r2SCAN+rVV10 on r2SCAN geometries run on bare Si(100), with buckled dimers (p(2×2)), recoil ejection of Si from the surface, kick 25° from the outward normal at a random open azimuth to the Si atom, which has 3 Si-Si bonds to the surface and is outermost, 1.18 nm² cell at 0 K (remark: the same calculation in r2SCAN missed its lab check on differences between elements' cohesive energies) finished: frozen-atom removal energy (to take neutral Si far away with every atom frozen) = 6.47 eV
HSE06 on r2SCAN geometries run on dimerized Si0.5Ge0.5(100) (2×1) with one H adsorbed on every dimer atom, recoil ejection of SiH from the surface, kick 25° from the outward normal at a random open azimuth to the group SiH as a whole, which has 3 Si-Ge bonds to the surface and whose Si lies 1.47 Å below the highest atom, 1.22 nm² cell at 0 K (remark: not checked against measurements) finished: frozen-atom removal energy (to take neutral SiH far away with every atom frozen) = 6.60 eV
r2SCAN meta-GGA run on α-quartz SiO2(0001) with 9.7 geminal silanols per nm², then modified (added HCl: 0.7 per nm²), recoil ejection of HCl from the surface, kick along the outward normal to the group HCl as a whole, which has no covalent bonds to the surface and whose Cl is outermost, 1.44 nm² cell at 0 K (remark: not checked against measurements) finished: frozen-atom removal energy (to take neutral HCl far away with every atom frozen) = 0.55 eV